First-principles data

Formula & System & Functional & Remark & Result \\
\hline
reaction of aqueous HF plus H₃O⁺ that breaks the Ge–N bond in a Ge(OH)₃-NHGe(OH)₃ cluster representing the oxidized surface of germanium nitride & associative reaction path, 1 M etchant as a preformed complex, 3 added explicit waters & PBE0-D3(BJ)/SMD//B3LYP-D4 & this method missed its lab check; the change with temperature is unreliable & log10 of the Eyring rate constant per bond (s⁻¹) at 80 °C and 1 M preassociated etchant 8.3 \\
the aqueous cleavage of the Sn-N bond of Sn(OH)3-NHSn(OH)3 (a cluster model of the oxidised surface of a nitride of Sn) by OH⁻ & 3 further explicit waters, etchant at 1 mol/L, hydrolysis & ωB97M-V/C-PCM//B3LYP-D4 & this method missed its lab check; the change with temperature is unreliable; the metal has fewer neighbors than in many solids, so may react far more easily than its film; the metal may hold too few waters; ωB97M-V's barriers on metals are below measured ones; forms with a further bridge, which can be much lower, were left out & base-10 logarithm of the per-bond Eyring rate in s⁻¹ at 80 °C and an etchant concentration of 1 mol L⁻¹ 4.8 \\
aqueous Ti-O scission with the HF/H₃O⁺ pair as the etchant (TiF₃-OTi(OH)₃ cluster for TiO₂) & 1 M pre-complexed etchant, +3 explicit H2O, new metal-ligand bond forms first & PBE0-D3(BJ)/SMD//B3LYP-D4 & this method missed its lab check; the change with temperature is unreliable; the metal has fewer neighbors than in many solids, so may react far more easily than its film; the metal may hold too few waters; ωB97M-V's barriers on metals are below measured ones; forms with a further bridge, which can be much lower, were left out & log10 of the Eyring rate constant per bond (s⁻¹) at 80 °C and 1 M preassociated etchant 6.8 \\
aqueous cleavage of the Si-Si bond of SiH(NH2)2-SiH3 (a cluster model of silicon-rich nitride) by HF2⁻ & 3 extra explicit H2O, [etchant] = 1 M, associative pathway & LC-ωPBE-D3(BJ)/SMD//B3LYP-D4 & this method missed its lab check; the change with temperature is unreliable; probably overstates the barrier, as another protonated group would leave first & base-10 logarithm of the per-bond Eyring rate in s⁻¹ at 80 °C and an etchant concentration of 1 mol L⁻¹ 2.0 \\